Computed values

crystal  symmetry  system  functional  remark  mean separation of the defect's boron atom from 2 neighbouring oxygen atoms [Å]
monoclinic HfO2  -  B(i), q = +3, point group C1  RPBE at r²SCAN's lattice  the structure may be metastable in r2SCAN  1.454
α-quartz SiO2  P3221, No. 154  Li(i)–B(Si) complex, q = 0, C1 with pseudo-C2 symmetry  RPBE at r²SCAN's lattice  -  1.449